Computed values

crystal	symmetry	system	theory	remark	result
NbC	No. 225	Mn hopping between interstitial positions	r2SCAN	not checked against measurements	3D migration barrier 1.88 eV; solution energy at the highest saddle point, relative to bulk Mn 6.83 eV
SiH$_3$SiH on the Ni/Si-terminated NiSi(010) surface (b < a < c setting)	-	-	rev-vdW-DF2	-	d$_{min}$(Si_ads-Si_surf) 2.29 Å; closest Si(ads)–Ni(surf) contact 2.31 Å; closest H(ads)–Ni(surf) contact 1.63 Å; longest intra-adsorbate Si-H bond length 1.69 Å; internal Si-Si bond length of the adsorbate 2.60 Å
reaction Cu(P(CH3)3)(Cp)* → Cu(Cp)* + P(CH3)3* on Al-terminated θ-CuAl2(001) precovered with 6.6 CH3 per nm²	-	slab cell with a surface area of 1.83 nm²	rev-vdW-DF2	this method missed its lab check on clean surfaces' barriers; the surface itself rearranges; the layer rearranges into a higher form than its reference, and a lower one may exist	activation barrier relative to the adsorbed reactant 0.78 eV; transition-state energy referenced to the vapor-phase reactant 0.17 eV
sphalerite-type CdTe	-	nearest-neighbor V$_{\mathrm{Te}}$–V$_{\mathrm{Cd}}$ pair, charge +2, atom: Te with 1 Te at 2.81 Å and 2 Cd at 2.86 to 2.91 Å, 2.2 Å from the defect	HSE06 ΔSCF on r²SCAN geometries	such values missed their lab check, which had only other elements	Te 3d core-level shift relative to the perfect crystal 0.95 eV
O monovacancy close to the am-SiO$_2$/beta-Ga$_2$O$_3$($\bar{2}$01) heterointerface	-	3.0 Å from interface 1 in a-SiO$_2$, coordinated by 2 Si	HSE06	one site in one model; not converged with the cell's size; this method missed its lab check	(+2/0) defect level above E$_V$ of β-Ga$_2$O$_3$ 2.92 eV; transition level below conduction band of β-Ga2O3 (+2/0) 1.27 eV; +2/0 trap level above the valence band edge of amorphous SiO$_2$ 3.69 eV; E$_C$ − E$_t$ (+2/0, a-SiO$_2$) 3.78 eV
β-Ga$_2$O$_3$	-	nearest-neighbor Si$_{\mathrm{Ga}}$–Li$_{\mathrm{Ga}}$ pair, charge +1, at a 4-fold site of Ga, C1 symmetry, local vibrational mode: the 3rd highest of 3, mainly a stretch of O-Si	PBEsol at r²SCAN's lattice	its lab check passed, but had no case like this; may lie within the host's longitudinal optical band	ω$_{harm}$ 814 cm^-1
O vacancy near the SiO$_2$/Si$_{0.75}$Ge$_{0.25}$(110) interface, Si$_{0.75}$Ge$_{0.25}$ coherently strained to Si	-	at a depth of 0.3 Å in amorphous SiO$_2$ from interface 1	HISS	one site in one model; one charge is only metastable; includes a wider rearrangement of the stack; the same calculation in HSE06 missed its lab check	0/-1 CTL relative to the Si$_{0.75}$Ge$_{0.25}$ VBM 2.86 eV; 0/-2 CTL relative to the Si$_{0.75}$Ge$_{0.25}$ VBM 2.08 eV; -1/-2 CTL relative to the Si$_{0.75}$Ge$_{0.25}$ VBM 1.31 eV
HI* dissociation into H* and I* on CH$_2$CHCHCH$_2$-covered Ru(0001) (CH$_2$CHCHCH$_2$ coverage 2.0 nm⁻²)	-	slab cell with a surface area of 1.02 nm²	harmonic transition-state theory on r²SCAN+rVV10//rev-vdW-DF2	the same calculation in rev-vdW-DF2 missed its lab check on clean surfaces' barriers; any barrier to entering the layer is left out	log10 γ (reaction probability per gas-phase collision with the surface, no blocking by the layer, 300 °C) 0.0
scission of Zr(C$_2$H$_4$)Cl$_3$* into ZrCl$_3$* and C$_2$H$_4$* on Al-terminated ZrAl$_3$ (110) in the D0₂₃ (ZrAl3-type) structure	-	-	harmonic transition-state theory on RPBE//rev-vdW-DF2	-	log10 k$_f$(200 °C) in s⁻¹ 1.7; log10 k$_f$(300 °C) in s⁻¹ 3.7; log10 k$_f$(400 °C) in s⁻¹ 5.1; log10 k$_b$ (s⁻¹ per site, unit coverages) at 300 °C 6.0
F monomer on Mo(211)	-	-	transition-state theory on r²SCAN+rVV10	this method missed its lab check on barriers; the slab's magnetism may be an artefact	adatom hop rate per path along the easy diffusion direction at 25 °C 100000 s⁻¹; adatom hop rate per path along the easy diffusion direction at 100 °C 3.8e+06 s⁻¹; adatom hop rate per path along the easy diffusion direction at 250 °C 2.4e+08 s⁻¹; adatom hop rate per path along the easy diffusion direction at 400 °C 2.4e+09 s⁻¹
interstitial O near the β-Ga$_2$O$_3$($\bar{2}$01)/a-Al$_2$O$_3$ interface	-	inside the amorphous Al$_2$O$_3$ film, 3.1 Å off interface 1, +2 state bonded to 2 aluminum and 1 oxygen, -2 state bonded to 3 aluminum	TASK	one site in one model; a metastable level in HSE06; its depth differs with its charge; the same calculation in HSE06 missed its lab check	(0/-1) defect level above E$_V$ of β-Ga$_2$O$_3$ 2.25 eV; (-1/-2) defect level above E$_V$ of β-Ga$_2$O$_3$ 2.17 eV
bare diamond(100), with symmetric dimers (2×1)	-	O atom (bonded to C, and to C of the surface) of intact adsorbed acetic acid, coverage 0.99 per nm²	r²SCAN+rVV10	a lower magnetic state wasn't used; at best metastable, as a reacted form is lower	oxygen–carbon bond length 1.49 Å; adsorbate–substrate bond distance d(O–C) 1.43 Å; z − z(top heavy atom of the adsorbate-free surface) 1.6 Å
rock-salt MgO	-	nearest-neighbor V$_{\mathrm{O}}$–Ga$_{\mathrm{Mg}}$ pair, charge 0, spin 1/2, about C4v symmetry, nucleus: Mg with 5 O at 2.06 to 2.11 Å, 2.86 Å from the atom with the most spin, mean of 4 alike	PBEsol on HSE06 geometries	-	²⁵Mg NQCC 3.85 MHz; Voronoi spin population of the atom 0.051 electrons
the transition state of the gas-phase silylation Ru(acac)2(CO)2 + SiH2Cl2 → Ru(SiHCl2)(acac)(CO)2 + Hacac	-	singlet path; Hacac: acetylacetone (enol), acac: acetylacetonate	ωB97X-D3(BJ)	-	imaginary-mode wavenumber (magnitude) 688 cm^-1; length of the extra ruthenium-hydrogen bond connecting the two reaction partners 1.71 Å; Ru–H Mayer BO (additional inter-reactant bond) 0.38; Hirshfeld partial charge summed over the first reactant's atoms 0.09 e
ferroelectric orthorhombic HfO$_2$	-	nearest-neighbor Sr$_{\mathrm{Hf}}$–Sr$_{\mathrm{Hf}}$ pair, charge -1, spin 1/2, about C1 symmetry, nucleus: Hf with 7 O at 2.01 to 2.29 Å, 2.09 Å from the atom with the most spin	HSE06	the electron may be partly the host's own; the isotropic part lacks core polarization	¹⁷⁷Hf HFC principal value A$_{ii}$ (lowest in magnitude) -23.2 MHz; ¹⁷⁷Hf principal hyperfine coupling constant (middle by magnitude) -23.7 MHz; ¹⁷⁷Hf principal hyperfine coupling constant (largest in magnitude) -26.1 MHz
nonpolar orthorhombic Pbcn polymorph of Hf$_{0.5}$Zr$_{0.5}$O$_2$ at cation fractions of 12.5% Al and 6.25% W	-	fully relaxed, single Hf$_{13}$Zr$_{13}$Al$_4$W$_2$O$_{64}$ SQS	HSE06 on r²SCAN+rVV10 geometries	not checked against measurements	energy above the polar orthorhombic phase (Pca2_1) -46.5 meV per formula unit